{"formula": "δ-Cr", "case": "substitutional Ni dopant (Ni_Cr) (14-fold site), 1 of 32 replaced", "xc": "PET-OMat-S (machine-learned potential)", "substitution energy [eV]": 0.71}
{"formula": "cubic TiS2", "case": "Ge atom occupying a Ti lattice site (Ge_Ti), 1 of 16 replaced", "xc": "HSE06", "remark": "doubtful: it includes the strain energy of another functional's geometry", "substitution energy [eV]": 4.15}